Calculated properties

Compound, System, Functional, Remark, "ΔEB(Zn 1s, initial state) with respect to the pristine-film Zn average [eV]", Initial-state zinc 1s core-electron binding energy minus that of the same atom without the defect [eV]
"amorphous multicomponent oxide with In, Ga and Zn cations in a mole ratio of 1:3:6", "Zn atom (bonded to 4 O; 2.00 Å from the defect) at an O vacancy (charge +2; the missing O was bonded to 1 In and 3 Zn; nearest metals Zn at 2.0 Å, Zn at 2.0 Å, In at 2.4 Å, Zn at 2.5 Å and Zn at 2.9 Å)", r²SCAN, "not checked against measurements; a learned potential made the glass; without the cell's charged background, about 0.2 eV higher per unit of positive charge; with the core hole its sign may differ", 0.34, 0.34
"amorphous multicomponent oxide with In, Ga and Zn cations in a mole ratio of 2:1:3", "Zn atom (bonded to 4 O; 3.77 Å from the defect) at an O vacancy (charge +2; the missing O was bonded to 2 In and 2 Zn; nearest metals In at 2.3 Å, In at 2.6 Å, Zn at 2.7 Å, Zn at 3.0 Å and Zn at 3.1 Å)", r²SCAN, "not checked against measurements; a learned potential made the glass; without the cell's charged background, about 0.2 eV higher per unit of positive charge; with the core hole its sign may differ", 0.10, 0.18